β-Si3N4, defect pair of Mg on the Si site and the H interstitial (Mg_Si–H_i), spin state with total moment 1 μB for defect charge 0 and 0 μB for defect charge -1, metastable form of the defect at charge -1 | DD-r²SCAN (remark: from an extrapolated curve; such barriers missed their lab check, and real ones can be far lower) | hole capture barrier E_b (classical, CCD, initial charge state q = -1) 0.13 eV
hydroxylated (-111) surface of monoclinic HfO2 with 2.3 terminal OH/nm² and 2.3 bridging OH/nm², band of the symmetric C-H stretch of CH2 bonded to two C (one mode per cell) at the reacting site after the step O-H* + Ru(EtCp)(dmpd) → O-Ru(EtCp)* + Hdmpd (dmpd = 2,4-dimethylpentadienyl), simulation cell of 1.3 nm² | rev-vdW-DF2 (remark: the product may have lower forms) | average bond length for the stretching mode 1.107 angstrom
V_N–OH complex near the Si3N4/Si(001) interface, 0.1 Å on the silicon side of interface no. 1 | hybrid DFT (HSE06) (remark: one site in one model; shallow levels aren't counted; the passivant doesn't stay bonded at the defect) | stable charge state throughout the Si band gap 0.00 e
individual aluminum atom adsorbed on the (0001) surface of ruthenium under an equibiaxial compressive strain of 1.5% | transition-state theory on RPBE with r²SCAN+rVV10's prefactor (remark: not checked against measurements) | Γ_hop per path in the easiest direction at 25 °C 1.3e+10 s⁻¹ | Γ_hop per path in the easiest direction at 100 °C 4.1e+10 s⁻¹ | Γ_hop per path in the easiest direction at 250 °C 1.5e+11 s⁻¹
4H-SiC [P63mc], As on Si's site next to B on C's site, on the quasi-cubic site of C and the quasi-cubic site of Si, net spin 1 μB at charge +1 and 0 μB at charge 0 | HISS (remark: such values missed their lab check) | full width at half maximum of the emission band at 0 K for electron capture at charge +1 0.47 eV
cubic BAs [F-43m], Bi on B's site, net spin 0 μB at charge +2 and 1 μB at charge +1 | DFT (r2SCAN) (remark: this method missed its lab check) | (+2/+1) CTL above the VBM 0.26 eV | (+2/+1) CTL below the CBM 1.11 eV
•Ge≡O3 defect near the GeO2/Ge(001) interface, 3.7 Å into the amorphous GeO2 from interface 2, total charge 0, reaction: Ge• + H2O → Ge-OH + H | r²SCAN + transition-state theory with a kT/h prefactor (remark: one path at one site in one model; the released atom ends up bonded, not free; not checked against measurements) | log10 of the backward rate constant in s⁻¹, including ZPE correction, at 125 °C -5.7 | log10 of the backward rate constant in s⁻¹, including ZPE correction, at 400 °C 2.1
amorphous oxide of In and Zn in the atomic ratio 1:5, Zn atom (bonded to 5 O; 3.98 Å from the defect) at an O vacancy holding one H (charge +1; as H on metal; the missing O was bonded to 4 Zn; nearest metals Zn at 1.9 Å, Zn at 1.9 Å, Zn at 2.1 Å, Zn at 2.6 Å and Zn at 3.2 Å) | LAK on r²SCAN geometries (remark: such values missed their lab check; a learned potential made the glass) | ⁶⁷Zn quadrupolar coupling constant C_Q 22.1 MHz